Computed values

At the HISS level, Si on As's site near the interface of Al2O3 on As-terminated In0.5Ga0.5As(001) (3.8 Å into the In0.5Ga0.5As from interface 1, the upper As-terminated (001) face of In0.5Ga0.5As against Al2O3) (remark: one site in one model; shallow levels aren't counted) shows a stable charge state for E_F from E_V to E_C in In₀.₅Ga₀.₅As of -1 e.